Computed values

Q: What does GGA-PBEsol give for the band of the O-H stretch of OH bonded to three La (one mode per cell) at the reacting site after the step O-H* + HfCl4 → O-HfCl3* + HCl on hydroxylated hexagonal La2O3(0001), with 10.0 OH per nm² (1.2 nm² cell) (remark: one of several forms of this termination; the product may have lower forms)?
A: The mean internuclear distance r of the bonds taking part in the stretch is 0.974 angstrom.

Q: What does r2SCAN+rVV10 give for the band of the Al-O stretch of OH bonded to two Al and Hf (mixed with the motion of the slab's own bonds; antisymmetric Al-O stretch of OH bonded to two Al; the lower in wavenumber of 2 such; one mode per cell) at the reacting site before the step O-H* + (O)2HfCl2* → (O)3HfCl* + HCl (earlier: HfCl4 binds at O-H and loses Cl as HCl, then the grafted group loses Cl as HCl to another O-H) on hydroxyl-terminated α-Al2O3(0001) (15.3 μ-OH/nm²) (simulation cell of 1.4 nm²)?
A: The mean internuclear distance r of the bonds taking part in the stretch is 1.883 angstrom and the bond-parallel Cartesian force constant k_∥ between the two bonded atoms is 6.2 eV/Å².